clean Ru(0001), ordered monolayer of the phosphonic acid C4H11O3P (R-PO(OH)2 → RPO3H* + ½ H2, R = butyl), 3.97 molecules per nm², 1 per cell by optB88-vdW on rev-vdW-DF2 geometries (remark: this kind of calculation missed its lab check; such changes were mostly too negative; noisy by about 0.05 eV) → work function change upon coating -2.49 eV
bare monoclinic ZrO2(-111), ordered monolayer of the phosphonic acid C6H7O3P (R-PO(OH)2 → RPO3H* + H*, R = phenyl, H* on a surface anion), 2.25 molecules per nm², 1 per cell by optB88-vdW on rev-vdW-DF2 geometries (remark: this kind of calculation missed its lab check; such changes were mostly too negative; protons moved, so the layer isn't quite the equation's product) → work function change upon coating (vacuum level shift, no band bending) -1.22 eV
OH-terminated α-Al₂O₃(0001) with a bridging OH density of 15.3 nm⁻², ordered monolayer of the aminosilane C15H35NSi (O-H* + R-SiMe2(NMe2) → O-SiMe2R* + HNMe2, R = undecyl), 2.56 molecules per nm², 2 per cell by BEEF-vdW on rev-vdW-DF2 geometries (remark: this kind of calculation missed its lab check; such changes were mostly too negative) → work function change upon coating (vacuum level shift, no band bending) 0.30 eV
(0001) plane of low quartz (α-SiO₂) with a silanol number of 9.7 OH/nm² (all geminal), ordered monolayer of the silanetriol C6H8O3Si (O-H* + R-Si(OH)3 → O-Si(OH)2R* + H2O, R = phenyl), 3.25 molecules per nm², 2 per cell by optB88-vdW on rev-vdW-DF2 geometries (remark: this kind of calculation missed its lab check; such changes were mostly too negative; the silanes aren't cross-linked) → work function change upon coating (vacuum level shift, no band bending) -1.48 eV
bare (111)-oriented Cu₂O surface, ordered monolayer of the thiol C10H5F17S (R-SH → RS* + H*, R = 1H,1H,2H,2H-perfluorodecyl, H* on a surface anion), 2.15 molecules per nm², 2 per cell by r2SCAN+rVV10 on rev-vdW-DF2 geometries (remark: this kind of calculation missed its lab check; such changes were mostly too negative; a non-stoichiometric surface may be more stable; includes a rearrangement of the surface) → work function change upon coating (vacuum level shift, no band bending) -0.72 eV
clean Cu(111), ordered monolayer of the phosphonic acid C12H24F3O3P (R-PO(OH)2 → RPO3H* + ½ H2, R = 12,12,12-trifluorododecyl), 3.04 molecules per nm², 1 per cell by optB88-vdW on rev-vdW-DF2 geometries (remark: this kind of calculation missed its lab check; such changes were mostly too negative; noisy by about 0.05 eV) → work function change upon coating -0.30 eV
clean Co(0001), ordered monolayer of the alcohol C8H18O (R-OH → RO* + ½ H2, R = octyl), 5.44 molecules per nm², 2 per cell by optB88-vdW on rev-vdW-DF2 geometries (remark: this kind of calculation missed its lab check; such changes were mostly too negative; noisy by about 0.05 eV) → work function change upon coating -2.03 eV
bare rutile TiO2(110), ordered monolayer of the thiol C8H18S (R-SH → RS* + H*, R = octyl, H* on a surface anion), 5.23 molecules per nm², 2 per cell by rev-vdW-DF2 (remark: this kind of calculation missed its lab check; sensitive to the slab's thickness; such changes were mostly too negative; not every molecule is bonded to the surface; protons moved, so the layer isn't quite the equation's product) → work function change upon coating (vacuum level shift, no band bending) -1.62 eV
clean Mo(110), ordered monolayer of the thiol C6H6S (R-SH → RS* + ½ H2, R = phenyl), 3.58 molecules per nm², 1 per cell by r2SCAN+rVV10 on rev-vdW-DF2 geometries (remark: this kind of calculation missed its lab check; such changes were mostly too negative) → work function change upon coating -1.22 eV
Si(111):H (1 H per topmost Si), ordered monolayer of the alkyne C6H10 (Si-H* + R-C≡CH → Si-CH=CHR*, R = butyl), 5.21 molecules per nm², 2 per cell by rev-vdW-DF2 (remark: this kind of calculation missed its lab check; such changes were mostly too negative) → work function change upon coating (vacuum level shift, no band bending) -1.14 eV
clean W(110), ordered monolayer of the carboxylic acid C12H24O2 (R-COOH → RCOO* + ½ H2, R = undecyl), 4.04 molecules per nm², 2 per cell by rev-vdW-DF2 (remark: this kind of calculation missed its lab check; such changes were mostly too negative) → work function change upon coating -1.95 eV
clean Au(111), ordered monolayer of the phosphonic acid C18H39O3P (R-PO(OH)2 → RPO3H* + ½ H2, R = octadecyl), 3.92 molecules per nm², 2 per cell by BEEF-vdW on rev-vdW-DF2 geometries (remark: this kind of calculation missed its lab check; such changes were mostly too negative; without the herringbone reconstruction) → work function change upon coating -0.60 eV
bare Ir(111), ordered monolayer of the phosphonic acid C8H19O3P (R-PO(OH)2 → RPO3H* + ½ H2, R = octyl), 4.49 molecules per nm², 2 per cell by optB88-vdW on rev-vdW-DF2 geometries (remark: this kind of calculation missed its lab check; such changes were mostly too negative; noisy by about 0.05 eV) → work function change upon coating -2.37 eV
bare monoclinic HfO2(-111), ordered monolayer of the thiol C6HF5S (R-SH → RS* + H*, R = pentafluorophenyl, H* on a surface anion), 2.29 molecules per nm², 1 per cell by rev-vdW-DF2 (remark: this kind of calculation missed its lab check; such changes were mostly too negative) → work function change upon coating (vacuum level shift, no band bending) 0.19 eV
WO₃(001) (monoclinic, clean surface), ordered monolayer of the thiol C12H26S (R-SH → RS* + H*, R = dodecyl, H* on a surface anion), 3.69 molecules per nm², 2 per cell by rev-vdW-DF2 (remark: this kind of calculation missed its lab check; such changes were mostly too negative; protons moved, so the layer isn't quite the equation's product) → work function change upon coating (vacuum level shift, no band bending) -1.84 eV
clean Pt(111), ordered monolayer of the thiol C6H6S (R-SH → RS* + ½ H2, R = phenyl), 3.75 molecules per nm², 1 per cell by BEEF-vdW on rev-vdW-DF2 geometries (remark: this kind of calculation missed its lab check; such changes were mostly too negative) → work function change upon coating -1.80 eV